First-principles data

Crystal & Space group & Case & Theory & Remark & Maximum zone-center phonon frequency (no LO-TO splitting) [cm⁻¹] \\
\hline
BrGaI2 & P-1 & 2 GPa & r²SCAN+D3(BJ) & without LO-TO splitting & 300 \\
ordered Sr5Mg0.5Cd0.5 & I4/mmm & in the unit cell of Ca10MgCd & r2SCAN & without LO-TO splitting & 204 \\
KIF2 & P63/mmc & +1.5% biaxial strain in the (10-10) plane & PET-MAD-S 1.6 (machine-learned potential) & without LO-TO splitting & 476 \\
In2Pd & I4/mcm & (100) biaxial strain, ε∥ = +1.6%, ε⊥ = 0 & r2SCAN & without LO-TO splitting & 180 \\